Simulation summary

| Formula | Space group | Functional | Remark | Mixing enthalpy with respect to P4/mmm Ti3CoRh2 and P4/mmm Ti3CuRh2 [meV per atom] |
|---|---|---|---|---|
| Ti6CoCuRh4 intermetallic | I4/mmm, tetragonal | LDA (VWN) | doubtful: it includes the strain energy of another functional's geometry | 10.02 |